Calculated properties

[HSE06 ΔSCF on r²SCAN+rVV10 geometries] (0001) surface of α-quartz (SiO2) with 9.7 geminal silanol groups per nm², C atom (bonded to 3 H and Ga; one of 3 alike) of intact adsorbed GaMe3, coverage 0.70 per nm² (remark: its lab check passed, but had no case like this): carbon 1s ionisation energy referred to the adsorbate-free surface's vacuum level after calibration against a single measured line = 288.73 eV
[PBEsol ΔSCF on r²SCAN+rVV10 geometries] amorphous Al2O3 with a surface OH density of 7.2 nm⁻², C atom (bonded to 3 H and N; C-N 1.48 Å; one of 7 alike) of intact adsorbed Mo(NMe2)4, coverage 0.90 per nm² (remark: its lab check passed, but had no case like this; one small patch, and a learned potential made the glass; the surface is metastable, as it has a lower form; at best metastable, as a reacted form is lower): carbon 1s ionisation energy referred to the adsorbate-free surface's vacuum level after calibration against a single measured line = 290.59 eV
[RPBE ΔSCF on r²SCAN+rVV10 geometries] clean Cu(111), C atom (bonded to 2 C and S) of intact adsorbed PhSH, coverage 1.14 per nm² (remark: its lab check passed, but had no case like this): BE(C 1s) relative to the Fermi edge with single-line experimental calibration = 285.16 eV
[HSE06 ΔSCF on r²SCAN+rVV10 geometries] bare (100)-oriented silicon surface with asymmetric dimers in a primitive (2×2) pattern, C atom (bonded to 3 H and O) of intact adsorbed MeOH, coverage 0.85 per nm² (remark: less sure, as electrons probably drifted into a level that the hole pulls down): carbon 1s ionisation energy referred to the adsorbate-free surface's vacuum level after calibration against a single measured line = 292.39 eV
[PBEsol ΔSCF on r²SCAN+rVV10 geometries] clean Ru(0001), C atom (bonded to 2 H, C and Ru) of intact adsorbed RuCpEt(CO)2, coverage 0.99 per nm² (remark: its lab check passed, but had no case like this; at best metastable, as a reacted form is lower): BE(C 1s) relative to the Fermi edge with single-line experimental calibration = 283.60 eV
[r²SCAN ΔSCF on r²SCAN+rVV10 geometries] bare C54-TiSi2(001), C atom (bonded to H, 2 C and Co, and to Ti of the surface; C-C 1.43 Å, C-Co 2.16 Å, C-surface Ti 2.33 Å) of intact adsorbed CoCp2, coverage 0.64 per nm² (remark: its lab check passed, but had no case like this; the thin slab distorts; the surface is metastable, as it has a lower form; partly dissociated, with a bond stretched by over 18%): BE(C 1s) relative to the Fermi edge with single-line experimental calibration = 284.61 eV
[r²SCAN ΔSCF on r²SCAN+rVV10 geometries] bare monoclinic HfO2(-111), C atom (bonded to 3 H and N; one of 4 alike) of intact adsorbed SiMe2(NMe2)2, coverage 0.76 per nm² (remark: its lab check passed, but had no case like this; at best metastable, as a reacted form is lower): carbon 1s ionisation energy referred to the adsorbate-free surface's vacuum level after calibration against a single measured line = 291.06 eV
[PBEsol ΔSCF on r²SCAN+rVV10 geometries] O(2×1)/Mo(110) with threefold-hollow adsorption at θ_O = 0.5, C atom (bonded to 3 H and C; one of 4 alike) of intact adsorbed SiH3(NiPr2), coverage 0.89 per nm² (remark: its lab check passed, but had no case like this; at best metastable, as a reacted form is lower; the hole is probably overscreened in this small cell): BE(C 1s) relative to the Fermi edge with single-line experimental calibration = 284.52 eV
[PBEsol ΔSCF on r²SCAN+rVV10 geometries] pristine RuAl(110), C atom (in C10H9Ru; bonded to H and 2 C, and to Ru of the surface) of reacted RuCp2 (split into C10H9Ru (on Al and Ru) and H (on Ru)), coverage 1.00 per nm² (remark: its lab check passed, but had no case like this; other products may be lower): BE(C 1s) relative to the Fermi edge with single-line experimental calibration = 284.02 eV
[HSE06 ΔSCF on r²SCAN+rVV10 geometries] gaseous 1,4-di-tert-butyl-1,4-diazabutadiene (tBu-dad), C atom (bonded to 3 H and C; one of 6 alike), isolated molecule: C 1s CEBE (vs. vacuum, calibrated to one measured line) = 290.21 eV, C 1s core-level shift with respect to C bound to 4 H atoms in gaseous CH4 = -0.63 eV
[r²SCAN ΔSCF on r²SCAN+rVV10 geometries] bare (010) surface of NiSi (space group Pnma, b < a and b < c), C atom (bonded to O and W, and to Ni of the surface; one of 2 alike) of intact adsorbed W(CO)6, coverage 0.89 per nm² (remark: its lab check passed, but had no case like this; the thin slab distorts; the surface is metastable, as it has a lower form; a bond of the surface opens): BE(C 1s) relative to the Fermi edge with single-line experimental calibration = 285.77 eV
[PBEsol ΔSCF on r²SCAN+rVV10 geometries] bare h-La2O3(0001), C atom (in C3H9Si; bonded to 3 H and Si; one of 2 alike) of the adsorbed product of the step SiMe3(NMe2) → SiMe3* + NMe2*, coverage 0.83 per nm² (remark: its lab check passed, but had no case like this; the product may have lower forms; a little less sure, as it converged slowly): carbon 1s ionisation energy referred to the adsorbate-free surface's vacuum level after calibration against a single measured line = 288.91 eV
[RPBE ΔSCF on r²SCAN+rVV10 geometries] gaseous triethylantimony (SbEt3), C atom (bonded to 2 H, C and Sb; one of 3 alike), isolated molecule (remark: its lab check passed, but lacked some of these elements): C 1s CEBE (vs. vacuum, calibrated to one measured line) = 289.63 eV, C 1s core-level shift with respect to C bound to 4 H atoms in gaseous CH4 = -1.21 eV
[PBEsol ΔSCF on r²SCAN+rVV10 geometries] clean W(110), C atom (in C2H5Zn; bonded to 3 H and C) of reacted ZnEt2 (split into C2H5Zn (on W) and C2H5 (on W)), coverage 0.88 per nm² (remark: its lab check passed, but had no case like this; other products may be lower; a charge-transfer final state, so the main line may lie higher): BE(C 1s) relative to the Fermi edge with single-line experimental calibration = 284.30 eV
[r²SCAN ΔSCF on r²SCAN+rVV10 geometries] bare a-InGaZnO4 surface, C atom (in C6H18N3Si; bonded to 3 H and N; C-N 1.48 Å) of reacted SiH(NMe2)3 (split into C6H18N3Si (on O and Zn) and H (on Ga)), coverage 0.86 per nm² (remark: its lab check passed, but had no case like this; one small patch, and a learned potential made the glass; other products may be lower): carbon 1s ionisation energy referred to the adsorbate-free surface's vacuum level after calibration against a single measured line = 291.88 eV
[RPBE ΔSCF on r²SCAN+rVV10 geometries] clean Ir(111), C atom (in C14H17Ru; bonded to H and C, and to 2 Ir of the surface) of reacted Ru(EtCp)2 (split into C14H17Ru (on Ir) and H (on Ir)), coverage 0.98 per nm² (remark: its lab check passed, but had no case like this; other products may be lower): BE(C 1s) relative to the Fermi edge with single-line experimental calibration = 283.72 eV